Simulation summary

BiIn₂ in P6₃/mmc, r2SCAN-relaxed structure; PBEsol + Boltzmann transport with a constant mean free path (remark: the same calculation in r2SCAN missed its lab check; without dispersion, so weakly bound layers or chains may lie too far apart; a component's sign depends on the scattering that is assumed); ordinary R_H at 295 K (H ∥ a, low-field limit, negative if electron-like): -4.72 ×10⁻¹⁰ m³/C; initial slope dρ_H/dB of the ordinary Hall resistivity at 295 K for B ∥ c (negative if electron-like): -2.42 ×10⁻¹⁰ m³/C; ordinary Hall coefficient R_0 in the weak-field limit at 295 K, averaged over directions (negative for electron-like carriers): -3.96 ×10⁻¹⁰ m³/C